At the optB88-vdW//r²SCAN+rVV10 level, an inhibitor layer of hexafluoroacetylacetone (enol) (bound by Hhfac + OH* → C5HO2F6* + H2O) on SiOCH, modeled as methylated amorphous SiO2 with 2.8 Si-CH3 and 1.4 OH per nm² (slab cell with a surface area of 1.45 nm²) (remark: r2SCAN+rVV10 missed its lab check on layers' densities and losses; another form might fill its gaps; one patch of a glass that a learned potential made; the slab may have a lower form; this layer may not form) shows a saturation coverage (until sites run out or further molecules gain over 0.6 eV less than the first) of 0.7 molecules per nm².